{"compound": "ScRhAuSn", "space_group": "I-4m2, tetragonal", "method": "PET-OMat-S (machine-learned potential)", "ΔEf [eV per atom]": -0.63}
{"compound": "YNi2Zn", "space_group": "Pmma, orthorhombic", "method": "SevenNet-0 (machine-learned potential)", "ΔEf [eV per atom]": -0.44}